Calculations on a gold substitutional in diamond-cubic germanium with DFT-HSE06 (remark: an unsure finite-size correction; unreliable, as a larger cell changes the relaxation energy greatly; this method missed its lab check on levels) yield a mean phonon energy (electron capture at charge 0) of 22 meV.